{"compound": "ZnMg₃Te₄", "space_group": "No. 215", "method": "r²SCAN", "formation energy [eV/atom]": -0.92}
{"compound": "GaSi3C3N", "space_group": "Pm", "method": "r²SCAN", "formation energy [eV/atom]": -0.40}